Simulation summary

CdCuSb<sub>2</sub> (No. 38) / PBEsol / ν<sub>H</sub>: 0.353 / polycrystalline longitudinal sound velocity: 2.852 km s⁻¹ / polycrystalline transverse sound velocity: 1.359 km s⁻¹ / Debye characteristic temperature from elastic data: 157.4 K